Crystal; Method; Remark; Result
ZnTe with P impurities at 10^19.25 cm⁻³, grown at 1000 °C under conditions corresponding to 0.5 on a scale from anion-poor (0) to anion-rich (1); our DFT code (r2SCAN); -; "log₁₀ of the valence-band hole concentration in cm⁻³ 19.26; acceptor ionization energy 0.0447 eV; log₁₀(compensating charge density/cm⁻³) 12.78; supersaturation expressed as a chemical potential difference -0.487 eV"
4H-SiC crystal grown in hydrogen (10^−1 bar, 1350 °C, anion share 1) with Al incorporated at 10^18.3 cm⁻³; our DFT code (r2SCAN); hydrogen from H2 or its compound with the anion, whichever gives it the lower chemical potential; "log₁₀ of the valence-band hole concentration in cm⁻³ 17.67; supersaturation expressed as a chemical potential difference -0.840 eV"
SnSe with Na impurities at 10^20.42 cm⁻³, grown at 700 °C under conditions corresponding to 0.7 on a scale from anion-poor (0) to anion-rich (1); our DFT code (r2SCAN); -; "log₁₀ of the valence-band hole concentration in cm⁻³ 20.47; acceptor ionization energy 0.00104 eV; log₁₀(compensating charge density/cm⁻³) 17.14; supersaturation expressed as a chemical potential difference -0.106 eV"
WS2, doped with 10^18 cm⁻³ Ta, grown at 700 °C with anion share 0.1; VASP (PBEsol with hybrid band edges); -; "log₁₀ of the valence-band hole concentration in cm⁻³ 16.84; acceptor ionization energy 0.203 eV; log10 dopant solubility [cm^-3] 20.47; supersaturation expressed as a chemical potential difference -0.908 eV"